Calculated properties

DFT-PBEsol gives Rh5Ti (Cmmm) a softest optical mode frequency at q = 0 (negative if unstable) of 143.4 cm^-1.